{"formula": "AuPt2Sr6", "sg": "P-31m, No. 162", "xc": "optB88-vdW", "formation energy per atom [eV per atom]": -0.7}